Be4Zn4S7Se in P3m1, no. 156 | PET-OMat-S (machine-learned potential) | frequency of the lowest Γ-point optical mode (negative values denote imaginary frequencies): 40.07 cm-1 | directionally averaged lattice thermal conductivity κL at room temperature: 18.18 W/m·K | κph(300 K) perpendicular to the c axis: 20.80 W/m·K | c-axis lattice thermal conductivity at room temperature: 12.92 W/m·K | average lattice thermal conductivity of the isotopically pure crystal at room temperature: 19.53 W/m·K